Calculated properties

## Ru(0001), with a full layer of H in fcc hollows, surface Ru atom (bonded to 2 H and 9 Ru, and to O of the adsorbate; level with the adsorbate-free surface's top heavy atom; one of 3 alike) beside reacted acetone (turned into C3H7O (with H from the slab, on Ru)), coverage 0.99 per nm²
r²SCAN on r²SCAN+rVV10 geometries results
remark: other products may be lower
net Bader charge of the ruthenium atom in the ground state: 0.30 e
final-state Bader charge of Ru, including the core-hole charge: -0.03 e